Calculated properties

| formula | space group | functional | density [g/cm³] | mean distance to the nearest neighbour [Å] | lattice constant a [Å] | lattice constant c [Å] | mean distance from the Rb site to its 2 nearest neighbours [Å] |
|---|---|---|---|---|---|---|---|
| tetragonal AuRb5O2Se | #123 | r2SCAN | 4.174 | 2.623 | 5.576 | 9.409 | 2.784 |